AlAsO4 (I-4), -2% uniaxial strain along [001] | GW (G0W0 from PBE) | calculated bandgap energy 7.68 eV
Ga1 N3 Sc1 Y1 (P3m1, trigonal), fixed YScInN$_{3}$ cell | HSE | calculated bandgap energy 1.83 eV
Sc5Al2N7 (R-3m), +3% uniaxial strain along [11-20] | GGA-PBE | calculated bandgap energy 0.29 eV
TaNb3O8 (Cmmm), -0.5% uniaxial strain along [001] | GGA-PBEsol | atomic volume 11.6 Å³ per atom